r²SCAN ΔSCF on r²SCAN+rVV10 geometries run on bare (100)-oriented silicon surface with asymmetric dimers in a primitive (2×2) pattern, C atom (bonded to H, 2 C and Hf; one of 5 alike) of intact adsorbed HfCp(NMe2)3, coverage 0.85 per nm² (remark: its lab check passed, but had no case like this; partly dissociated, with a bond stretched by over 18%; less sure, as electrons probably drifted into a level that the hole pulls down) finished: C 1s binding energy (referenced to the vacuum level of the adsorbate-free surface, calibrated to one measured line) = 290.36 eV
RPBE ΔSCF on r²SCAN+rVV10 geometries run on bare RuAl(110), C atom (bonded to H and 2 C, and to Ru of the surface; one of 2 alike) of intact adsorbed thiophene, coverage 1.00 per nm² (remark: its lab check passed, but had no case like this; at best metastable, as a reacted form is lower) finished: C 1s core-level binding energy relative to EF (calibrated against one experimental peak) = 284.16 eV
PBEsol ΔSCF on r²SCAN+rVV10 geometries run on trimethylsilylated α-cristobalite SiO2(101) (2.4 OSiMe3/nm², 2.4 OH/nm²), C atom (in C3H6O2; bonded to 2 O and C, and to C of the surface) of reacted EtCOOH (turned into C4H9O2 (with CH3 from the slab, on Si)), coverage 0.61 per nm² (remark: its lab check passed, but had no case like this; one of several forms of this termination; other products may be lower) finished: C 1s binding energy (referenced to the vacuum level of the adsorbate-free surface, calibrated to one measured line) = 292.58 eV
PBEsol ΔSCF on r²SCAN+rVV10 geometries run on p(2×2)-O/Ir(111) (0.25 ML, fcc hollow), C atom (in C4H12NSi; bonded to 3 H and Si; one of 2 alike) of reacted SiMe3(NMe2) (split into C4H12NSi (on Ir and O) and CH3 (on O)), coverage 0.98 per nm² (remark: its lab check passed, but had no case like this; other products may be lower; the hole is probably overscreened in this small cell) finished: C 1s core-level binding energy relative to EF (calibrated against one experimental peak) = 284.19 eV
PBEsol ΔSCF on r²SCAN+rVV10 geometries run on Ru(0001), with a quarter layer of O in hcp hollows (2×2), C atom (bonded to 2 H and 2 C) of intact adsorbed EtCOOH, coverage 0.99 per nm² (remark: its lab check passed, but had no case like this; the hole is probably overscreened in this small cell) finished: C 1s core-level binding energy relative to EF (calibrated against one experimental peak) = 285.56 eV
r²SCAN ΔSCF on r²SCAN+rVV10 geometries run on pristine TiN(100), C atom (in C4F5; bonded to C and 2 F; one of 2 alike) of reacted hexafluorobutadiene (split into C4F5 (on Ti) and F (on Ti)), coverage 0.86 per nm² (remark: its lab check passed, but had no case like this; other products may be lower) finished: C 1s core-level binding energy relative to EF (calibrated against one experimental peak) = 288.38 eV
RPBE ΔSCF on r²SCAN+rVV10 geometries run on adsorbate-free Mo(110), C atom (in C4H12NSi; bonded to 3 H and N; one of 2 alike) of reacted SiMe3(NMe2) (split into C4H12NSi (on Mo) and CH3 (on Mo)), coverage 0.89 per nm² (remark: its lab check passed, but had no case like this; other products may be lower) finished: C 1s core-level binding energy relative to EF (calibrated against one experimental peak) = 285.60 eV
HSE06 ΔSCF on r²SCAN+rVV10 geometries run on hydroxylated monoclinic HfO2 (-111) facet with 2.3 terminal OH and 2.3 μ-OH groups per nm², C atom (in C6H18HfN3O3; bonded to 2 H, N and O) of the adsorbed product of the step O-Hf(NMe2)3* + O3 → O-Hf(NMe2)2(NMeCH2-OOOH)* (earlier: Hf(NMe2)4 binds at O-H and loses NMe2 as HNMe2), coverage 0.76 per nm² (remark: its lab check passed, but had no case like this; the product may have lower forms) finished: C 1s binding energy (referenced to the vacuum level of the adsorbate-free surface, calibrated to one measured line) = 291.88 eV
r²SCAN ΔSCF on r²SCAN+rVV10 geometries run on amorphous InGaZnO4 with 6.9 OH per nm², C atom (bonded to 3 H and C; one of 4 alike) of intact adsorbed Si(OEt)4, coverage 0.86 per nm² (remark: its lab check passed, but had no case like this; one small patch, and a learned potential made the glass; the surface is metastable, as it has a lower form; partly dissociated, with a bond stretched by over 18%; a bond of the surface opens) finished: C 1s binding energy (referenced to the vacuum level of the adsorbate-free surface, calibrated to one measured line) = 289.44 eV
RPBE ΔSCF on r²SCAN+rVV10 geometries run on adsorbate-free Cu(111), C atom (bonded to O and 2 C) of intact adsorbed acetone, coverage 1.14 per nm² finished: C 1s core-level binding energy relative to EF (calibrated against one experimental peak) = 285.88 eV
PBEsol ΔSCF on r²SCAN+rVV10 geometries run on bare α-Al2O3(0001), C atom (in C5H7O2; bonded to H and 2 C) of reacted acetylacetone (enol) (split into C5H7O2 (on Al) and H (on O)), coverage 0.73 per nm² (remark: other products may be lower) finished: C 1s binding energy (referenced to the vacuum level of the adsorbate-free surface, calibrated to one measured line) = 289.89 eV
HSE06 ΔSCF on r²SCAN+rVV10 geometries run on β-Si3N4(0001) with 6.0 NH2 and 6.0 NH per nm², C atom (in C9H17HfN2; bonded to 3 H and N; one of 4 alike) of the adsorbed product of the step N-H* + HfCp(NMe2)3 → N-Hf(C5H5)(NMe2)2* + HNMe2, coverage 0.67 per nm² (remark: its lab check passed, but had no case like this; the product may have lower forms) finished: C 1s binding energy (referenced to the vacuum level of the adsorbate-free surface, calibrated to one measured line) = 289.79 eV
r²SCAN ΔSCF on r²SCAN+rVV10 geometries run on adsorbate-free Rh(111), C atom (bonded to 2 F, and to 2 Rh of the surface) of intact adsorbed CF2, coverage 1.01 per nm² (remark: its lab check passed, but had no case like this) finished: C 1s core-level binding energy relative to EF (calibrated against one experimental peak) = 286.93 eV
PBEsol ΔSCF on r²SCAN+rVV10 geometries run on gaseous triethylantimony (SbEt3), C atom (bonded to 3 H and C; one of 3 alike), isolated molecule (remark: its lab check passed, but lacked some of these elements) finished: C 1s core-electron binding energy (CEBE) relative to vacuum after calibration to a single measured line = 290.43 eV, C 1s binding energy shift relative to C bonded to 4 H in gas-phase CH4 = -0.41 eV
PBEsol ΔSCF on r²SCAN+rVV10 geometries run on gaseous triphenylbismuth (BiPh3), C atom (bonded to H and 2 C; the highest in binding energy of 3 such; one of 3 alike), isolated molecule (remark: its lab check passed, but lacked some of these elements) finished: C 1s core-electron binding energy (CEBE) relative to vacuum after calibration to a single measured line = 289.99 eV, C 1s binding energy shift relative to C bonded to 4 H in gas-phase CH4 = -0.85 eV
PBEsol ΔSCF on r²SCAN+rVV10 geometries run on OH-terminated m-ZrO2(-111) (4.5 bridging OH nm⁻²), C atom (in C9H24N3Zr; bonded to 3 H and N; one of 3 alike) of the adsorbed product of the step O-H* + Zr(NEtMe)4 → O-Zr(NEtMe)3* + HNEtMe, coverage 0.75 per nm² (remark: its lab check passed, but had no case like this; the product may have lower forms) finished: C 1s binding energy (referenced to the vacuum level of the adsorbate-free surface, calibrated to one measured line) = 289.89 eV